Calculated properties

F at the Σ9 (221)[1-10] symmetric tilt grain boundary in fcc Cu, substituting on the most open Cu site, one solute atom per 0.77 nm²
functional: DFT-r2SCAN
remark: this method missed its lab check
segregation energy from a substitutional site in bulk Cu (negative if bound): -0.73 eV

Ta segregant at the N-terminated Cu(111)/TiN(111) coincidence interface, substituting for Cu 0.4 Å from the interface plane, one solute atom per 0.66 nm², matched at 4:3 surface cells, rotated by 30°, TiN strained by -2.4% and -2.4%
functional: DFT-r2SCAN
remark: not checked against measurements; an idealized interface, with no sites tried inside the TiN; the two sides sheared, so it depends on the coverage
segregation energy from a substitutional site in bulk Cu (negative if bound): -2.48 eV